DFT results

* tialite (aluminum titanate), iridium at the aluminum position, 1 in 12: LDA theoretical gap between filled and empty levels 1.392 eV
* InGa4N5 in Cm, neutral Ga vacancy (site 3 of 4), 30-atom cell: M05 theoretical gap between filled and empty levels 1.411 eV, net spin moment of the cell 3 μB, largest spin moment on one atom 0.602 μB
* CdSn4Se5 in I4, neutral cadmium-on-selenium antisite defect (next to 2 Cd and 4 Sn), 30-atom cell: HSE06 theoretical gap between filled and empty levels 0.000 eV
* BaH2Cu3V2O10 in C2/m: TPSSh (remark: not the ground state) theoretical gap between filled and empty levels 1.659 eV, largest spin moment on one atom 0.719 μB
* FrZnAs in P63/mmc, cadmium at the zinc position, 1 in 8: BLYP theoretical gap between filled and empty levels 0.000 eV
* MgZn3Se3Te in P3m1, antimony at the tellurium position, 1 in 4: HSEsol theoretical gap between filled and empty levels 0.000 eV
* gamma-copper molybdate, indium at the copper position (site 2 of 3), 1 in 6: PBEsol theoretical gap between filled and empty levels 0.000 eV
* CdHgC4N4S4 in P1, neutral carbon self-interstitial, 28-atom cell: HSE06 theoretical gap between filled and empty levels 1.775 eV
* Sb2Se in P-3m1, neutral selenium self-interstitial, 36-atom cell: r²SCAN+D3(BJ) theoretical gap between filled and empty levels 0.000 eV
* galena (lead sulfide), antimony at the sulfur position, 6.25% Sb: r²SCAN+rVV10 theoretical gap between filled and empty levels 0.000 eV, theoretical widest gap near the Fermi level 0.226 eV; vs lab value: undoped PbS (NaCl type, Fm-3m): band gap = 0.42 eV
* Ag2CdGeTe4 in I-4: HSE06 theoretical gap between filled and empty levels 0.794 eV
* antiperovskite Ca3SnO, lanthanum at the calcium position, 1 in 21: r2SCAN theoretical gap between filled and empty levels 0.000 eV
* Ge2Sb4S3Te5 in Cm, indium at the germanium position (site 2 of 2), 1 in 6: HSE06 theoretical gap between filled and empty levels 0.000 eV
* Ge5Si2 in Imm2, neutral Ge vacancy (site 6 of 6), 28-atom cell: HSE06 theoretical gap between filled and empty levels 0.000 eV
* CdZn2SSe2 in I-4m2, neutral hydrogen interstitial, 30-atom cell: r²SCAN50 theoretical gap between filled and empty levels 3.068 eV, net spin moment of the cell 1 μB, largest spin moment on one atom 0.171 μB
* MgPb3Se2Te2 in R3m, neutral tellurium-on-lead antisite defect (site 2 of 3), 32-atom cell: PBEsol theoretical gap between filled and empty levels 0.079 eV
* barium indate in Pmm2, cadmium at the indium position (6-fold site), 25% Cd: TASK theoretical gap between filled and empty levels 0.000 eV
* ScAgZrSe4 in Imma, nitrogen at the selenium position (next to 1 Ag, 2 Sc and 1 Zr), 1 in 32: LDA theoretical gap between filled and empty levels 0.000 eV
* Pb6CdTe7 in I4/mmm, neutral missing lead atom (site 3 of 3), 28-atom cell: HSE06 theoretical gap between filled and empty levels 0.000 eV
* Ge2STe in Cc, neutral S vacancy, 32-atom cell: HSE06 theoretical gap between filled and empty levels 0.000 eV
* In3Ga4AsSb6 in P1: r2SCAN theoretical gap between filled and empty levels 0.040 eV
* Hg3SeTe2 in Imm2, gold at the mercury position (next to 2 Se and 2 Te), 1 in 15: LDA theoretical gap between filled and empty levels 0.000 eV
* K2H2AlOF5 in Cmcm, Co substituting for Al, 1 in 4: PBEsol theoretical gap between filled and empty levels 0.189 eV
* WMoS2Te2 in P-3m1, bromine at the tellurium position (site 2 of 2), 6.25% Br: HSE06 theoretical gap between filled and empty levels 0.000 eV